{"compound": "Pt-Cu-Zn compound PtCu5Zn6", "space_group": "Immm", "system": "neutral antisite copper on the zinc sublattice (CuZn) (next to 7 Cu, 1 Pt and 4 Zn), simulation box of 36 atoms", "method": "HSE12s", "density of electronic states g(E) within roughly 0.4 eV on either side of the Fermi level [states/eV per atom]": 0.221}
{"compound": "Sc8SiAs3Te4", "space_group": "R-3m", "system": "I substituting for Te (site 1 of 2), 1 in 8", "method": "LDA", "density of electronic states g(E) within roughly 0.4 eV on either side of the Fermi level [states/eV per atom]": 0.456}
{"compound": "chromium nickel phosphide CrNi5P", "space_group": "P4/mmm", "system": "selenium on the phosphorus site (SeP), 1 out of 4", "method": "r²SCAN", "density of electronic states g(E) within roughly 0.4 eV on either side of the Fermi level [states/eV per atom]": 0.797, "spin polarization near the Fermi level [%]": 55.02, "cell spin magnetic moment [μB]": 13.49, "maximum spin magnetic moment on a single atom [μB]": 2.856}
{"compound": "zirconium nickel silicide ZrNi2Si2", "space_group": "I4/mmm", "system": "tin on the silicon site (SnSi), 1 out of 10", "method": "MS-B86bl", "density of electronic states g(E) within roughly 0.4 eV on either side of the Fermi level [states/eV per atom]": 0.584}
{"compound": "Sc-Ir-Au compound ScIrAu2", "space_group": "P4/mmm", "system": "neutral antisite gold on the iridium sublattice (AuIr), simulation box of 32 atoms", "method": "GGA-PBEsol", "density of electronic states g(E) within roughly 0.4 eV on either side of the Fermi level [states/eV per atom]": 0.302}
{"compound": "Ti2FeIr2PdAl2", "space_group": "P-4m2", "system": "indium on the iridium site (InIr) (8-fold site), 1 out of 8", "method": "r²SCAN", "density of electronic states g(E) within roughly 0.4 eV on either side of the Fermi level [states/eV per atom]": 0.473, "spin polarization near the Fermi level [%]": 15.15, "cell spin magnetic moment [μB]": 4.044, "maximum spin magnetic moment on a single atom [μB]": 1.922}
{"compound": "potassium hexachloroniobate(IV) (K2NbCl6)", "space_group": "P-3m1", "method": "r²SCAN", "density of electronic states g(E) within roughly 0.4 eV on either side of the Fermi level [states/eV per atom]": 0.744}
{"compound": "Y-Rh-Al compound YRhAl5", "space_group": "P4/mmm", "method": "HSE", "density of electronic states g(E) within roughly 0.4 eV on either side of the Fermi level [states/eV per atom]": 0.229, "G_H [GPa]": 70.62, "VRH Young's modulus [GPa]": 172.0, "C11 [GPa]": 201.9, "C12 [GPa]": 45.05, "C13 [GPa]": 52.71}
{"compound": "Ba-Sr-Mg compound Ba2SrMg", "space_group": "P4mm", "method": "HSE", "density of electronic states g(E) within roughly 0.4 eV on either side of the Fermi level [states/eV per atom]": 1.123}
{"compound": "zirconium tantalum carbide ZrTa7C4", "space_group": "P3m1", "method": "r2SCAN+SOC", "density of electronic states g(E) within roughly 0.4 eV on either side of the Fermi level [states/eV per atom]": 0.357, "ΔH_mix relative to Ta2C (P-3m1) and Zr2C (P-3m1) [meV per atom]": 20.43}
{"compound": "barium yttrium palladium oxide Ba2YPdO6", "space_group": "Fm-3m", "system": "scandium on the yttrium site (ScY), 1 out of 4", "method": "r²SCAN", "density of electronic states g(E) within roughly 0.4 eV on either side of the Fermi level [states/eV per atom]": 0.760}
{"compound": "Ca-Mg-In compound CaMgIn", "space_group": "P31m", "system": "neutral antisite magnesium on the calcium sublattice (MgCa), simulation box of 27 atoms", "method": "BEEF-vdW", "density of electronic states g(E) within roughly 0.4 eV on either side of the Fermi level [states/eV per atom]": 0.558}
{"compound": "La6Sb2AsTe3", "space_group": "P-1", "system": "neutral antisite tellurium on the antimony sublattice (TeSb), simulation box of 36 atoms", "method": "GGA-PBEsol", "density of electronic states g(E) within roughly 0.4 eV on either side of the Fermi level [states/eV per atom]": 0.486}
{"compound": "Ca2MgZn4Al3", "space_group": "P-4m2", "system": "neutral Zn-on-Al antisite (5-fold site), 30-atom cell", "method": "HSE", "density of electronic states g(E) within roughly 0.4 eV on either side of the Fermi level [states/eV per atom]": 0.374}
{"compound": "Sr-Ag-In compound Sr5Ag2In", "space_group": "Fmmm", "system": "lanthanum on the strontium site (LaSr) (9-fold site), 1 out of 20", "method": "GGA-PBEsol", "density of electronic states g(E) within roughly 0.4 eV on either side of the Fermi level [states/eV per atom]": 0.858}
{"compound": "LiRuBi2O6", "space_group": "P21/c", "system": "neutral Bi-on-Li antisite, 40-atom cell", "method": "GGA-PBEsol", "remark": "not the ground state; doubtful: the moment doesn't fit the electron count, so bands are partly filled on this k-mesh", "density of electronic states g(E) within roughly 0.4 eV on either side of the Fermi level [states/eV per atom]": 0.360, "spin polarization near the Fermi level [%]": -30.71, "cell spin magnetic moment [μB]": 9.235, "maximum spin magnetic moment on a single atom [μB]": 1.247}
{"compound": "MnN", "space_group": "I4/mmm", "system": "As substituting for Mn, 1 in 16", "method": "r²SCAN", "density of electronic states g(E) within roughly 0.4 eV on either side of the Fermi level [states/eV per atom]": 0.298, "spin polarization near the Fermi level [%]": 8.15, "cell spin magnetic moment [μB]": 2.516, "maximum spin magnetic moment on a single atom [μB]": 3.875}
{"compound": "nickel zinc antimonide Ni12ZnSb3", "space_group": "P4/mmm", "system": "silver on the nickel site (AgNi) (site 3 of 5), Ag doping level: 8.33%", "method": "HSEsol", "density of electronic states g(E) within roughly 0.4 eV on either side of the Fermi level [states/eV per atom]": 0.384}
{"compound": "Ru-Pt-Ni-Al compound RuPtNi2Al4", "space_group": "P4/mmm", "method": "HSE", "density of electronic states g(E) within roughly 0.4 eV on either side of the Fermi level [states/eV per atom]": 0.286}
{"compound": "barium silver gold antimonide Ba2AgAu4Sb3", "space_group": "C222", "method": "WC", "density of electronic states g(E) within roughly 0.4 eV on either side of the Fermi level [states/eV per atom]": 0.308}
{"compound": "zirconium tantalum carbide Zr3Ta5C8", "space_group": "Cm", "method": "r²SCAN", "density of electronic states g(E) within roughly 0.4 eV on either side of the Fermi level [states/eV per atom]": 0.262}
{"compound": "palladium selenide Pd3Se4", "space_group": "R-3m", "method": "rev-vdW-DF2", "density of electronic states g(E) within roughly 0.4 eV on either side of the Fermi level [states/eV per atom]": 0.400}
{"compound": "La2Zn4Al3Si", "space_group": "P-4m2", "system": "neutral Al vacancy (5-fold site), 40-atom cell", "method": "HSE", "density of electronic states g(E) within roughly 0.4 eV on either side of the Fermi level [states/eV per atom]": 0.254}
{"compound": "La3Te2S", "space_group": "P-3m1", "method": "rev-vdW-DF2", "density of electronic states g(E) within roughly 0.4 eV on either side of the Fermi level [states/eV per atom]": 0.688}
{"compound": "Sr2Mg2SiGe", "space_group": "P4mm", "system": "zinc on the magnesium site (ZnMg), 1 out of 8", "method": "vdW-DF-cx", "density of electronic states g(E) within roughly 0.4 eV on either side of the Fermi level [states/eV per atom]": 0.161}
{"compound": "Ni-Rh-Al compound Ni3RhAl8", "space_group": "Pm-3m", "method": "vdW-DF-cx", "density of electronic states g(E) within roughly 0.4 eV on either side of the Fermi level [states/eV per atom]": 0.452}
{"compound": "titanium gallium germanide Ti4GaGe7", "space_group": "C2", "system": "neutral gallium-site vacancy (VGa), simulation box of 48 atoms", "method": "HSE", "density of electronic states g(E) within roughly 0.4 eV on either side of the Fermi level [states/eV per atom]": 0.281}
{"compound": "Pt-Sn compound Pt3Sn4", "space_group": "R-3m", "system": "neutral platinum-site vacancy (VPt) (next to 1 Pt and 7 Sn), simulation box of 28 atoms", "method": "LAK", "density of electronic states g(E) within roughly 0.4 eV on either side of the Fermi level [states/eV per atom]": 0.332}
{"compound": "zirconium niobium vanadium nitride ZrNb4VN6", "space_group": "R3", "method": "r2SCAN-L", "density of electronic states g(E) within roughly 0.4 eV on either side of the Fermi level [states/eV per atom]": 0.331}
{"compound": "Ag-Cu-In compound AgCu3In", "space_group": "P-1", "method": "r2SCAN+SOC", "density of electronic states g(E) within roughly 0.4 eV on either side of the Fermi level [states/eV per atom]": 0.290}
{"compound": "Ta2Mn", "space_group": "I4/mmm", "method": "HSE", "density of electronic states g(E) within roughly 0.4 eV on either side of the Fermi level [states/eV per atom]": 0.303}
{"compound": "lanthanum titanium rhodium silicide La2TiRh4Si3", "space_group": "C222", "system": "gallium on the silicon site (GaSi) (5-fold site), 1 out of 9", "method": "GGA-PBEsol", "density of electronic states g(E) within roughly 0.4 eV on either side of the Fermi level [states/eV per atom]": 0.683}